DFT results

BEEF-vdW run on HfZrTiS2Se4 (P-1) (remark: doubtful: it includes the strain energy of another functional's geometry) finished: energy of mixing from Hf2TiS2Se4 and Zr2TiS2Se4 in the C2/m structure = 0.103 meV/atom